Simulation summary

crystal, case, theory, smallest bond length d(B–F) [Å], longest B–F bond [Å], d(B–O_surf) [Å], perpendicular height above the outermost heavy atom of the adsorbate-free substrate [Å]
clean (-111)-oriented monoclinic ZrO2 surface, "B atom (bonded to 3 F, and to O of the surface) of intact adsorbed BF3, surface coverage 0.75 nm⁻²", r2SCAN+rVV10, 1.34, 1.50, 1.41, 1.1